Calculated properties

rutile-type RhO2, in the IrO2 lattice by PBEsol => avg. NN distance rNN 1.959 angstrom, average Rh-site bond length (6 nearest neighbors) 1.982 angstrom
Pd3Ti (Pm-3m), on the lattice of Pd3Sn by PBEsol => avg. NN distance rNN 2.810 angstrom, average Ti-site bond length (12 nearest neighbors) 2.810 angstrom
wurtzite GaN (P6_3mc, #186), -2.25% equibiaxial strain in (0001), other strain components zero by PBEsol => avg. NN distance rNN 1.914 angstrom, shortest center-to-vertex distance in the N coordination polyhedron 1.914 angstrom, longest center-to-vertex distance in the N coordination polyhedron 1.930 angstrom
ordered CdS0.5Se0.5 (P-4m2, #115), -2.4% equibiaxial strain in (001), other strain components zero by PBEsol => avg. NN distance rNN 2.519 angstrom, shortest center-to-vertex distance in the Cd coordination polyhedron 2.498 angstrom, longest center-to-vertex distance in the Cd coordination polyhedron 2.583 angstrom
AuZn (Pm-3m, #221), in the CuZn lattice by PBEsol => avg. NN distance rNN 2.519 angstrom, average Au-site bond length (8 nearest neighbors) 2.519 angstrom
CaTl3 (Pm-3m, #221), in the LaTl3 lattice by PBEsol => avg. NN distance rNN 3.388 angstrom, average Ca-site bond length (12 nearest neighbors) 3.388 angstrom
GaAl2P3 (I-4m2, #119), in the GaAl2As3 lattice by PBEsol => avg. NN distance rNN 2.457 angstrom, average P-site bond length (4 nearest neighbors) 2.458 angstrom
VAl3 (I4/mmm, #139), in the AgAl3 lattice by PBEsol => avg. NN distance rNN 2.850 angstrom, average V-site bond length (12 nearest neighbors) 2.854 angstrom
rock-salt MgS (Fm-3m, #225), [110], [001] shear strain component = +3% by PBEsol => avg. NN distance rNN 2.591 angstrom, shortest center-to-vertex distance in the Mg coordination polyhedron 2.591 angstrom, longest center-to-vertex distance in the Mg coordination polyhedron 2.591 angstrom
Ti2CN (P4/mmm, #123), in the Zr2CN lattice by PBEsol => avg. NN distance rNN 2.305 angstrom, average Ti-site bond length (6 nearest neighbors) 2.306 angstrom
ordered Mg0.5Zn0.5O (R-3m, #166), uniaxial ε_[1-100] = +1.6%, ε⊥ = 0 by PBEsol => avg. NN distance rNN 2.118 angstrom, shortest center-to-vertex distance in the O coordination polyhedron 2.110 angstrom, longest center-to-vertex distance in the O coordination polyhedron 2.163 angstrom
Hf2VN3 (P-3m1), on the lattice of Hf2ZrN3 by PBEsol => avg. NN distance rNN 2.242 angstrom, average V-site bond length (6 nearest neighbors) 2.212 angstrom
MgPd (Pm-3m, #221), in the MgAu lattice by PBEsol => avg. NN distance rNN 2.822 angstrom, average Pd-site bond length (8 nearest neighbors) 2.822 angstrom
Sr2N (R-3m, #166), in the Ca2N lattice by r2SCAN => avg. NN distance rNN 2.490 angstrom, average Sr-site bond length (3 nearest neighbors) 2.490 angstrom
GeIn (Pm-3m, #221), in the PdIn lattice by PBEsol => avg. NN distance rNN 2.812 angstrom, average Ge-site bond length (8 nearest neighbors) 2.812 angstrom
HfRuPdSi2 (I-4m2), on the lattice of HfRuNiSi2 by PBEsol => avg. NN distance rNN 2.398 angstrom, average Pd-site bond length (4 nearest neighbors) 2.326 angstrom